First-principles data

transition-state theory on rev-vdW-DF2//r2SCAN+rVV10 run on bare (100) face of TiN, reaction Ru(PhEt)(Et-chd) → Ru(PhEt)* + Et-chd* (Ru(PhEt)(Et-chd) = (1-ethyl-1,4-cyclohexadiene)(ethylbenzene)ruthenium), cell footprint 1.16 nm², gas pressure set to 10 Pa (remark: this method missed its lab check on sticking probabilities; a by-product's leaving isn't counted; a lower path may exist; a lower, reacted state exists; crowded by its periodic images; other bonds change too; the saddle may be that of another motion) finished: log10 of the net rate per site in s⁻¹ at 150 °C, for this reaction in the absence of competing ones = -6.5, log10 of the net rate per site in s⁻¹ at 250 °C, for this reaction in the absence of competing ones = -5.5, log10 of the net rate per site in s⁻¹ at 350 °C, for this reaction in the absence of competing ones = -4.8, log10 of the net rate per site in s⁻¹ at 450 °C, for this reaction in the absence of competing ones = -4.3
transition-state theory on ωB97M-V//r2SCAN+rVV10 run on OH-terminated amorphous SiO2 (4.1 OH nm⁻²), reaction O-H* + Ru(C6H6)(chd) → O-Ru(C6H6)(chd·H)* (Ru(C6H6)(chd) = (benzene)(1,3-cyclohexadiene)ruthenium) at a full inhibitor layer of bis(dimethylamino)dimethylsilane (bound by SiMe2(NMe2)2 + H* → SiC4H12N* + C2H7N; 2.1 per nm²), cell footprint 1.45 nm², gas pressure set to 10 Pa (remark: not checked against measurements; one patch of a glass that a learned potential made; the product can fall back, so it assumes a further step that takes 1 s; the slab has a lower form; with estimated vibrations) finished: log10 of the net rate per site in s⁻¹ at 150 °C, for this reaction in the absence of competing ones = -21.1, log10 of the net rate per site in s⁻¹ at 250 °C, for this reaction in the absence of competing ones = -20.0, log10 of the net rate per site in s⁻¹ at 350 °C, for this reaction in the absence of competing ones = -19.2
transition-state theory on ωB97M-V//r2SCAN+rVV10 run on amorphous Si3N4 surface with 4.3 NH2 nm⁻² and 4.3 NH nm⁻², reaction CH3O3S* + H2 → MeSO3H + H* at a full inhibitor layer of methanesulfonic acid (bound by MeSO3H + NH2* → CH3SO3* + NH3; 3.4 per nm²), cell footprint 1.16 nm², gas pressure set to 10 Pa (remark: r2SCAN+rVV10 missed its lab check on layers' densities and losses; its edge-sharing tetrahedra may be unusually reactive; one patch of a glass that a learned potential made; the loss may only thin the layer; the slab has a lower form) finished: log10 of the net rate per site in s⁻¹ at 150 °C, for this reaction in the absence of competing ones = -25.2, log10 of the net rate per site in s⁻¹ at 250 °C, for this reaction in the absence of competing ones = -20.0, log10 of the net rate per site in s⁻¹ at 350 °C, for this reaction in the absence of competing ones = -16.5, log10 of the net rate per site in s⁻¹ at 450 °C, for this reaction in the absence of competing ones = -13.9
transition-state theory on optB88-vdW//r2SCAN+rVV10 run on OH-terminated amorphous HfO2 (6.7 OH nm⁻²), reaction O-H* + HfCp2Me2 → O-Hf(C5H5)Me2* + CpH (HfCp2Me2 = bis(cyclopentadienyl)dimethylhafnium) at a full inhibitor layer of bis(dimethylamino)dimethylsilane (bound by SiMe2(NMe2)2 + H* → SiC4H12N* + C2H7N; 1.7 per nm²), less one molecule per cell,, cell footprint 1.19 nm², gas pressure set to 10 Pa (remark: not checked against measurements; from a constrained structure, not a true saddle; includes a rearrangement of the surface; one patch of a glass that a learned potential made; with estimated vibrations) finished: log10 of the net rate per site in s⁻¹ at 150 °C, for this reaction in the absence of competing ones = -10.9, log10 of the net rate per site in s⁻¹ at 250 °C, for this reaction in the absence of competing ones = -8.3, log10 of the net rate per site in s⁻¹ at 350 °C, for this reaction in the absence of competing ones = -7.3
transition-state theory on optB88-vdW//r2SCAN+rVV10 run on pristine W(110), reaction MoOCl4 → MoOCl3* + Cl* at a full inhibitor layer of bis(dimethylamino)dimethylsilane (bound by SiMe2(NMe2)2 → SiC4H12N* + C2H6N*; 1.3 per nm²), cell footprint 1.48 nm², gas pressure set to 10 Pa (remark: not checked against measurements; from a constrained structure, not a true saddle; other bonds change too; with estimated vibrations) finished: log10 of the net rate per site in s⁻¹ at 250 °C, for this reaction in the absence of competing ones = 4.2, log10 of the net rate per site in s⁻¹ at 400 °C, for this reaction in the absence of competing ones = 4.1, log10 of the net rate per site in s⁻¹ at 550 °C, for this reaction in the absence of competing ones = 4.1
transition-state theory on optB88-vdW//r2SCAN+rVV10 run on pristine Cu(111), reaction Ru(EtCp)2 → Ru(EtCp)* + EtCp* (Ru(EtCp)2 = bis(ethylcyclopentadienyl)ruthenium) at a full inhibitor layer of pyridine (bound by pyridine → C5H4N* + ½ H2; 4.7 per nm²), cell footprint 1.48 nm², gas pressure set to 10 Pa (remark: not checked against measurements; a surface atom is drawn up, over an unknown barrier; from a constrained structure, not a true saddle; the final products' energy is unknown; with estimated vibrations) finished: log10 of the net rate per site in s⁻¹ at 150 °C, for this reaction in the absence of competing ones = -38.1, log10 of the net rate per site in s⁻¹ at 250 °C, for this reaction in the absence of competing ones = -31.0, log10 of the net rate per site in s⁻¹ at 350 °C, for this reaction in the absence of competing ones = -26.1
transition-state theory on optB88-vdW//r2SCAN+rVV10 run on native oxide of tungsten, modeled as amorphous WO3 with 4.1 OH per nm², reaction O-H* + Mo(NtBu)2(NMe2)2 → O-Mo(NtBu)(NHtBu)(NMe2)2* (Mo(NtBu)2(NMe2)2 = bis(tert-butylimido)bis(dimethylamido)molybdenum), cell footprint 1.46 nm², gas pressure set to 10 Pa (remark: r2SCAN+rVV10 missed its lab check on sticking probabilities; no saddle was found; one patch of a glass that a learned potential made; the product can fall back, so it assumes a further step that takes 1 s; with estimated vibrations) finished: log10 of the net rate per site in s⁻¹ at 150 °C, for this reaction in the absence of competing ones = 4.1, log10 of the net rate per site in s⁻¹ at 250 °C, for this reaction in the absence of competing ones = 1.0, log10 of the net rate per site in s⁻¹ at 350 °C, for this reaction in the absence of competing ones = -2.0, log10 of the net rate per site in s⁻¹ at 450 °C, for this reaction in the absence of competing ones = -4.2
transition-state theory on rev-vdW-DF2//r2SCAN+rVV10 run on OH-terminated amorphous Al2O3 (7.2 OH nm⁻²), reaction [C5H7O2]* + Mo(MeCp)(CO)2(NO) → [C5H7O2]Mo(MeCp)(CO)(NO)* + CO (Mo(MeCp)(CO)2(NO) = dicarbonyl(methylcyclopentadienyl)(nitrosyl)molybdenum) at a full inhibitor layer of acetylacetone (enol) (bound by Hacac + OH* → C5H7O2* + H2O; 3.6 per nm²), less one molecule per cell,, cell footprint 1.11 nm², gas pressure set to 10 Pa (remark: not checked against measurements; an unconfirmed saddle; one patch of a glass that a learned potential made; the slab has a lower form; with estimated vibrations) finished: log10 of the net rate per site in s⁻¹ at 150 °C, for this reaction in the absence of competing ones = -28.4, log10 of the net rate per site in s⁻¹ at 250 °C, for this reaction in the absence of competing ones = -23.5, log10 of the net rate per site in s⁻¹ at 350 °C, for this reaction in the absence of competing ones = -20.1
transition-state theory on r2SCAN+rVV10 run on pristine Ru(0001), reaction Hf(NMe2)4 → C8H23HfN4* + H* (by C-H scission; Hf(NMe2)4 = tetrakis(dimethylamido)hafnium) at a full inhibitor layer of N,N-dimethylaniline (bound by PhNMe2 → C8H10N* + ½ H2; 1.9 per nm²), less one molecule per cell,, cell footprint 1.57 nm², gas pressure set to 10 Pa (remark: not checked against measurements; assumes that the H is carried off; with estimated vibrations) finished: log10 of the net rate per site in s⁻¹ at 150 °C, for this reaction in the absence of competing ones = 4.1, log10 of the net rate per site in s⁻¹ at 250 °C, for this reaction in the absence of competing ones = 4.1, log10 of the net rate per site in s⁻¹ at 350 °C, for this reaction in the absence of competing ones = 4.0
transition-state theory on r2SCAN+rVV10 run on pristine Mo(110), reaction GaMe3 → GaMe2* + Me* (GaMe3 = trimethylgallium) at a full inhibitor layer of butanethiol (bound by BuSH → C4H9S* + ½ H2; 5.9 per nm²), cell footprint 1.54 nm², gas pressure set to 10 Pa (remark: not checked against measurements; a higher saddle may lie on the way; from a constrained structure, not a true saddle; the inhibitors move aside, over an unknown barrier; the product can fall back, so it assumes a further step that takes 1 s; the top may be a constrained point on the way into the layer; with estimated vibrations) finished: log10 of the net rate per site in s⁻¹ at 150 °C, for this reaction in the absence of competing ones = -28.2, log10 of the net rate per site in s⁻¹ at 250 °C, for this reaction in the absence of competing ones = -25.5, log10 of the net rate per site in s⁻¹ at 350 °C, for this reaction in the absence of competing ones = -23.7